DFT (PBEsol) predicts that a (1 0 0) slab of ScFeCo2Sb2 (space group Pmn21) (8.3 Å film) has a surface energy σ of 1.5 J m⁻².